| Formula | Space group | Case | Functional | Result | measured |
|---|---|---|---|---|---|
| Ba2SnTiO6 | Amm2 | - | GGA-PBEsol | lattice constant a 8.060 Å; b lattice parameter 5.790 Å; unit-cell edge length c 5.815 Å; mass per unit volume 6.574 g/cm³; nearest-neighbor distance averaged over all atoms 2.125 Å; shortest Ba–neighbor distance in the first coordination shell 2.815 Å | - |
| O₆SnSr₂Ti | P4/mmm | at 5 GPa | GGA-PBEsol | lattice constant a 5.572 Å; unit-cell edge length c 3.956 Å; mass per unit volume 5.920 g/cm³; nearest-neighbor distance averaged over all atoms 2.110 Å; shortest O–neighbor distance in the first coordination shell 1.920 Å; longest O–neighbour distance in the first coordination sphere 2.020 Å | - |
| vanadyl trifluoride | Pnc2 | +0.75% biaxial strain in the (100) plane | PBE+D3(BJ) | lattice constant a 4.875 Å; b lattice parameter 4.961 Å; unit-cell edge length c 11.58 Å; mass per unit volume 2.939 g/cm³; nearest-neighbor distance averaged over all atoms 1.777 Å; shortest F–neighbor distance in the first coordination shell 1.721 Å | unstrained VOF3 (phase not stated): density = 2.46 g/cm³ (292 K) |
| C₂SiTi | P6₃mc | - | GGA-PBE | lattice constant a 3.238 Å; unit-cell edge length c 10.41 Å; mass per unit volume 3.513 g/cm³; nearest-neighbor distance averaged over all atoms 1.925 Å | - |